Task: estimate the transition-state theory on rev-vdW-DF2//r²SCAN+rVV10 result for HfCl4 adsorbed on a full inhibitor layer of bis(dimethylamino)dimethylsilane (bound by SiMe2(NMe2)2 + H* → SiC4H12N* + C2H7N; 2.1 per nm²) on amorphous SiO2 with 4.1 OH per 100 Å² of surface (1.45 nm² cell) (remark: not checked against measurements; one patch of a glass that a learned potential made; the slab has a lower form; with estimated vibrations).
Answer: activation energy of non-dissociative desorption at 250 °C (Arrhenius) 0.75 eV, base-10 logarithm of the rate constant for desorption of the intact molecule in s⁻¹ at 150 °C 9.1, base-10 logarithm of the rate constant for desorption of the intact molecule in s⁻¹ at 250 °C 10.8 and base-10 logarithm of the rate constant for desorption of the intact molecule in s⁻¹ at 350 °C 11.9

Q: What does transition-state theory on rev-vdW-DF2//r²SCAN+rVV10 give for (cyclopentadienyl)tris(dimethylamido)hafnium adsorbed on a full inhibitor layer of pyrrole (bound by pyrrole → C4H4N* + ½ H2; 4.7 per nm²), less one molecule per cell, on clean tungsten (110) surface (1.48 nm² cell) (remark: not checked against measurements; with estimated vibrations)?
A: The activation energy of non-dissociative desorption at 250 °C (Arrhenius) is 0.86 eV, the base-10 logarithm of the rate constant for desorption of the intact molecule in s⁻¹ at 150 °C is 8.8, the base-10 logarithm of the rate constant for desorption of the intact molecule in s⁻¹ at 250 °C is 10.8 and the base-10 logarithm of the rate constant for desorption of the intact molecule in s⁻¹ at 350 °C is 12.1.

Q: What does transition-state theory on rev-vdW-DF2//r²SCAN+rVV10 give for MoCl5 adsorbed on a full inhibitor layer of butylamine (bound by BuNH2 → C4H11N*; 1.7 per nm²) on amorphous Si3N4 with 4.3 NH2 and 4.3 NH per 100 Å² of surface (1.16 nm² cell) (remark: not checked against measurements; one patch of a glass that a learned potential made; the slab has a lower form; with estimated vibrations)?
A: The activation energy of non-dissociative desorption at 400 °C (Arrhenius) is 1.94 eV, the base-10 logarithm of the rate constant for desorption of the intact molecule in s⁻¹ at 250 °C is 0.4, the base-10 logarithm of the rate constant for desorption of the intact molecule in s⁻¹ at 400 °C is 4.6 and the base-10 logarithm of the rate constant for desorption of the intact molecule in s⁻¹ at 550 °C is 7.2.